With r²SCAN+rVV10 with HSE06 band edges, we obtain for SiO2(001) [I-42d] on a tetragonal InGaSb2(100) [zincblende (110)] substrate a valence-band offset (SiO2 minus InGaSb2) of -4.51 eV and a conduction-band offset (SiO2 minus InGaSb2) of 3.20 eV.

With r²SCAN+rVV10, we obtain for Os(0001) in contact with baddeleyite-structured ZrO2(111) an interfacial distance of 1.74 angstrom.

With r²SCAN+rVV10, we obtain for an orthorhombic PbZrO3(001)/cubic CaS(100) stack a work per unit area to separate the interface into two free surfaces of 1.70 J/m2, a minimum atom–atom distance between film and substrate of 2.43 angstrom and an interfacial dipole of -0.160 eV.

Calculations on the (103) surface of TcFeAl (I4mm) with r2SCAN yield a surface formation energy of 2.4 J/m2.

Calculations on a face-centered cubic Ag(111)/cubic MnS(100) stack with r²SCAN+rVV10 (remark: this method failed a lab check: work of separation) yield a work per unit area to separate the interface into two free surfaces of 0.884 J/m2.

With r2SCAN, we obtain for LiCu2Sn (P63/mmc) (partner: MgO(001), face: (1 0 1)) a work of adhesion to the (001) face of MgO calculated with the r²SCAN meta-GGA of 0.57 J/m2 and a r2SCAN adhesion-to-cohesion ratio on the (001) surface of MgO of 0.26.

Calculations on P63/mmc Nd(0001) on P21/c ZrO2(110) with r²SCAN+rVV10 yield a minimum atom–atom distance between film and substrate of 2.40 angstrom and an interfacial dipole of 1.03 eV.

Calculations on a hcp Lu(0001)/fcc Cu(111) stack, coincidence cell 3 with r²SCAN+rVV10 yield a work per unit area to separate the interface into two free surfaces of 3.43 J/m2, a minimum atom–atom distance between film and substrate of 2.58 angstrom and a contact potential difference Φ(Lu) − Φ(Cu) of -1.22 eV.

With r2SCAN, we obtain for the Ru3Os/a-Al2O3 interface (remark: a learned potential made the glass; this method failed a lab check: effective work function on HfO₂) an effective work function (EWF) of 4.54 eV.

Calculations on monoclinic CuNbO3(110) with a 1T-PtTe2(0001) overlayer with r²SCAN+rVV10 with HSE06 band edges (remark: this method failed a lab check: a barrier's change between two metals on one substrate) yield a barrier height ΦBn of 0.305 eV and a barrier height ΦBp of 1.94 eV.

Calculations on hexagonal LaSeF(10-10) with a fcc Au(100) overlayer with r²SCAN+rVV10 with HSE06 band edges (remark: this method failed a lab check: a barrier's change between two metals on one substrate) yield a barrier height ΦBn of 1.64 eV and a barrier height ΦBp of 0.807 eV.

Calculations on tetragonal MgSiAs2(001) with a L12 VRh3(100) overlayer with r²SCAN+rVV10 with HSE06 band edges (remark: this method failed a lab check: a barrier's change between two metals on one substrate) yield a barrier height ΦBn of 0.947 eV and a barrier height ΦBp of 0.810 eV.

Calculations on a cubic PtAl(110)/cubic InAs(110) stack with r²SCAN+rVV10 yield a minimum atom–atom distance between film and substrate of 2.49 angstrom and an interfacial dipole of 0.413 eV.

With r2SCAN, we obtain for the Al/a-HfO2 interface (remark: a learned potential made the glass) a work function of the metal surface exposed by separating the interface of 4.15 eV and an ideal work of separation with unrelaxed surfaces of 2.01 J/m2.

Calculations on cubic MnSe(100) on an orthorhombic Rb2S3(010) substrate with r²SCAN+rVV10 with HSE06 band edges yield a valence-band offset (MnSe minus Rb2S3) of 1.26 eV and a conduction-band offset (MnSe minus Rb2S3) of 1.06 eV.

With r2SCAN, we obtain for a (105)-oriented surface of praseodymium rhodium germanide (PrRh2Ge2) (I4/mmm) a vacuum work function of 3.8 eV.